First-principles data

r2SCAN meta-GGA run on Pt3Ge2(100) surface (Cmcm, No. 63) finished: E_surf = 1.1 J m-2
r2SCAN+rVV10 run on TlCd3O(OH)4F3(1-10) surface (P1, No. 1) finished: E_surf = 0.7 J m-2
r2SCAN meta-GGA run on Sr4Y4Mn2Fe3Zr3O24(101) surface (P2_1/c, No. 14) finished: E_surf = 1.3 J m-2
r2SCAN meta-GGA run on Mn2ZnAl3(102) surface (Pmma, No. 51) finished: E_surf = 1.2 J m-2
r2SCAN meta-GGA run on Ca10Al6Si13N30 (P1), (01-2) surface (remark: may be polar) finished: E_surf = 1.6 J m-2
r2SCAN meta-GGA run on PtAs2O6(0001) surface (P-31m, No. 162) finished: E_surf = 0.6 J m-2
r2SCAN meta-GGA run on LaMoN3(100) surface (Ama2, No. 40) finished: E_surf = 1.5 J m-2
r2SCAN meta-GGA run on YAlB4(10-12) surface (P6/mmm, No. 191) finished: E_surf = 1.9 J m-2
r2SCAN meta-GGA run on ZrTi2Mn3(10-17) surface (R3m, No. 160) finished: E_surf = 2.0 J m-2
r2SCAN+rVV10 run on Th3BiSb3(13-41) surface (R3c, No. 161) (remark: may be polar) finished: E_surf = 1.1 J m-2
r2SCAN meta-GGA run on Co2BeGe (P-6m2), (11-21) surface finished: E_surf = 1.0 J m-2
r2SCAN meta-GGA run on Zr5C4Sb (P63/mmc), (0001) surface finished: E_surf = 1.5 J m-2